DFT results

RPBE on rescaled r²SCAN geometries (VASP) run on cubic ruthenium metal (Ru) [Fm-3m], interstitial H atom at an intrinsic stacking fault (ISF) on (111) (remark: not checked against measurements) finished: segregation energy (on the lowest site in the fault, negative if bound) = 0.134 eV, segregation energy (on the lowest site near the fault, negative if bound) = 0.015 eV
transition-state theory on rev-vdW-DF2//r²SCAN+rVV10 run on Si(100)-(2×1):H with one H per dimer atom, reaction Si-H* + SiH3Cl → Si-Cl* + SiH4, A = 1.18 nm², P = 10 Pa (remark: this method missed its lab check on sticking probabilities) finished: log10 of the net rate per site in s⁻¹, ignoring competing reactions (150 °C) = -15.0, log10 of the net rate per site in s⁻¹, ignoring competing reactions (250 °C) = -11.8, log10 of the net rate per site in s⁻¹, ignoring competing reactions (350 °C) = -9.6, log10 of the net rate per site in s⁻¹, ignoring competing reactions (450 °C) = -8.0
RPBE run on Au vacancy on Au-terminated fluorite AuAl2(100), unreconstructed surface, lowest-energy termination (remark: not checked against measurements; its lowest form is 2 × Au vacancy plus Au on Al's site plus Al adatom; this ideal face wouldn't be stable in equilibrium) finished: effective formation energy (against the bulk, stoichiometric crystal at 300 °C) = 0.31 eV
HSE06 on r²SCAN geometries run on amorphous InGaZnO4, O atom (bonded to 2 In and 1 Ga; 3.11 Å from the defect) at an O vacancy holding one H (charge +1; as H on metal; the missing O was bonded to 1 In, 1 Ga and 2 Zn; nearest metals Ga at 2.0 Å, Zn at 2.2 Å, Zn at 2.4 Å, In at 3.0 Å and Ga at 3.1 Å) (remark: such values missed their lab check; a learned potential made the glass) finished: quadrupole coupling C_Q of ¹⁷O = 4.32 MHz
rev-vdW-DF2 run on reaction Pt(acac)* → Pt(CH3C(O)CHC(CH2)O)* + H* on Si-terminated PtSi(011) (axes b < a < c), acac: acetylacetonate (remark: this method puts whole depositions too far uphill) finished: reaction energy (each species adsorbed separately) = 0.00 eV
HISS run on monoclinic hafnia, Ru replacing Hf (Ru_{Hf}), total magnetic moment 1 μB for q = -1 and 0 μB for q = -2 (remark: the host also self-traps holes; such values missed their lab check) finished: emission width at 0 K (hole capture at charge -2) = 0.55 eV
optB88-vdW//rev-vdW-DF2 run on CH3CCH2(ads) → CH2CCH2(ads) + H(ads) on Si-terminated tetragonal WSi2(112) (remark: the same calculation in rev-vdW-DF2 missed its lab check) finished: activation barrier from the adsorbed reactant = 1.26 eV
RPBE-D3//r²SCAN+rVV10 run on Cl2 adsorption complex on Si0.5Ge0.5(100)-(2x1) at an hydrogen coverage of one atom per dimer atom, coverage 0.82 per nm², reacted: split into Cl (on Ge) and Cl (on Si), 1 Cl-Cl bond opened (remark: not checked against measurements; one random arrangement of the alloy; other products may be lower) finished: reactive adsorption energy from the gas (negative if exothermic) = -3.24 eV
r²SCAN+rVV10 run on Cu(100) with 1.0 I per nm² on its terrace, etch step *CuI + *I → CuI2(g) (the Cu is an adatom, and takes I from the terrace), 1.01 nm² cell (remark: not checked against measurements) finished: reaction energy (to the adsorbed products, before desorption) = 0.07 eV
RPBE-D3//r²SCAN+rVV10 run on SiMe4 adsorbed on α-cristobalite SiO2(101) with 4.9 Si-CH3 per nm², undissociated, 0.61 molecules/nm² (remark: not checked against measurements) finished: adsorption energy (negative if bound) = -0.36 eV
RPBE//rev-vdW-DF2 run on reaction Ir(EtCp)(cod)(g) + 15/2 N2H4(g) → Ir(s) + 15 HCN(g) + 18 H2(g), cod: 1,5-cyclooctadiene (remark: this method missed its lab check, putting depositions too far uphill) finished: electronic reaction energy = 15.23 eV, reaction free energy with each gas at 1 bar (200 °C) = -6.39 eV, reaction free energy with each gas at 1 bar (300 °C) = -9.86 eV, reaction free energy with each gas at 1 bar (400 °C) = -13.39 eV
ωB97M-V/C-PCM//B3LYP-D4 run on the aqueous cleavage of the Si-Ge bond of Si(GeH3)(OH)2-GeH3 (a cluster model of SiGe) by HF2⁻, 3 further explicit waters, etchant at 1 mol/L, associative path (remark: this method missed its lab check; the change with temperature is unreliable; ωB97M-V's barriers for Ge and SiGe are far above those from measured etch rates) finished: log10 of the Eyring rate per bond in s⁻¹ (80 °C, 1 mol/L of etchant) = 3.7
r²SCAN+rVV10 run on clean molybdenum (110) surface, MoCl5 adsorbed on a full inhibitor layer of butanethiol (bound by BuSH → C4H9S* + ½ H2; 5.9 per nm²), less one molecule per cell,, 1.54 nm² surface unit cell (remark: it binds more strongly between the inhibitors; the adsorbed precursor is ionized, so this holds only at about one per cell) finished: shortest distance from the molecule's Cl to an inhibitor's H = 2.59 Å, height of the precursor's Mo above the undisturbed layer's top heavy atom = 1.5 Å, net Bader charge of the adsorbed molecule = -0.89 e
GGA-PBEsol run on wurtzite AlN doped with 16.7% Y on the cation sites, (0001)-oriented film at +3% biaxial strain, single Al40Y8N48 special quasirandom structure (remark: not checked against measurements) finished: lattice constant a = 3.327 Å, lattice constant c = 4.933 Å
transition-state theory on rev-vdW-DF2//r²SCAN+rVV10 run on β-Si3N4(0001) with 6.0 OH and 6.0 NH per nm², reaction O-H* + Ru(acac)3 → O-Ru(acac)2* + Hacac (Ru(acac)3 = tris(acetylacetonato)ruthenium), 1.50 nm² cell, gas at 10 Pa (remark: not checked against measurements; a lower, reacted state exists; the slab has a lower form) finished: Arrhenius activation energy of desorption of the gaseous product (250 °C) = 1.11 eV, log10 of the rate constant of desorption of the gaseous product in s⁻¹ (250 °C) = 8.5
optB88-vdW//rev-vdW-DF2 run on SiH3SiHSiH3(ads) on Si-terminated t-MoSi2(112) with preadsorbed Si (16.9 nm⁻²), 1.24 nm² surface supercell (remark: the same calculation in rev-vdW-DF2 missed its lab check on clean surfaces; the surface itself rearranges; the layer rearranges into a lower form than its reference; the layer has a lower arrangement that the search missed) finished: formation energy (against SiH4(g) and H2(g)) = -1.17 eV, change in adsorption energy from the clean surface (positive if weaker) = -0.06 eV
DD-PBE0 on HSE06 geometries run on BN [F-43m], interstitial B, charge 0, spin 1/2, about C2v symmetry, nucleus: B with 3 N at 1.54 to 1.57 Å and 1 B at 1.55 Å, 2.33 Å from the atom with the most spin, mean of 2 alike finished: isotropic ¹¹B hyperfine coupling a = 93.9 MHz, axial ¹¹B hyperfine coupling b (A∥ = a + 2b) = 16.0 MHz, quadrupole coupling eQVzz/h of ¹¹B = -1.69 MHz, net spin on the atom (in its Voronoi cell) = 0.134 electrons
r²SCAN+rVV10 run on otherwise H-passivated 4H-SiC(0001) surface with bilayer-high steps, reaction SiH2(g) → SiH2* (addition to dangling bonds; the Si atom bridges the two sites) at an atom of a step's edge and the lower terrace's nearest (bare C and bare Si), surface cell area 2.62 nm² (remark: this method missed its lab check on barriers; no saddle was found) finished: activation barrier (from the start of the path) = 0.00 eV
rev-vdW-DF2//r²SCAN+rVV10 run on HBr adsorbed on a bare In0.5Ga0.5As(110) slab, undissociated, 0.69 molecules/nm² (remark: the same calculation in r2SCAN+rVV10 missed its lab check; the alloy is an ordered stand-in; at best metastable, as a reacted form is lower in r2SCAN+rVV10) finished: adsorption energy (negative if bound) = -0.34 eV
optB88-vdW//r²SCAN+rVV10 run on clean tungsten (110) surface, reaction Hf(NMe2)4 → C8H23HfN4* + H* (by C-H scission; Hf(NMe2)4 = tetrakis(dimethylamido)hafnium) at a full inhibitor layer of butylamine (bound by BuNH2 → C4H10N* + ½ H2; 6.1 per nm²), less one molecule per cell,, 1.48 nm² surface unit cell (remark: not checked against measurements; from a constrained structure, not a true saddle) finished: transition-state energy (relative to the separated reactants) = 4.62 eV, activation barrier (from the adsorbed state) = 5.44 eV, shift of the transition-state energy by the inhibitor (inhibited less uninhibited surface, each at its best site) = 7.54 eV
B2GP-PLYP-D3(BJ)//ωB97X-D3(BJ) run on removal of one oxygen atom from an isolated RhOI2 molecule to leave RhI2 (remark: not checked against measurements; a ground state's spin is unsure) finished: bond dissociation energy at 0 K = 4.35 eV
scalar-relativistic PBE0 run on an isolated pair of neutral B and Ag atoms, lowest electronic state found, head-on collision, by centre-of-mass energy (remark: not checked against measurements) finished: distance of closest approach (at 1 eV) = 1.530 Å, distance of closest approach (at 3 eV) = 1.427 Å, distance of closest approach (at 10 eV) = 1.239 Å, distance of closest approach (at 30 eV) = 1.026 Å, distance of closest approach (at 100 eV) = 0.796 Å, distance of closest approach (at 300 eV) = 0.597 Å
scalar-relativistic r²SCAN run on an isolated pair of neutral H and Mo atoms, lowest electronic state found, spin-unrestricted finished: net number of unpaired spins (1.2 Å apart) = 5, net number of unpaired spins (1.3 Å apart) = 5, net number of unpaired spins (1.4 Å apart) = 5
GGA-PBEsol run on tetragonal (P42/nmc) ZrO2 with Ca on 3.12% of the cation sites and Ta on 6.25% of the cation sites, stress-free, one quasi-random Zr29Ta2CaO64 cell (remark: not checked against measurements) finished: shortest edge of the pseudocubic cell = 5.067 Å, middle edge of the pseudocubic cell = 5.080 Å, longest edge of the pseudocubic cell = 5.173 Å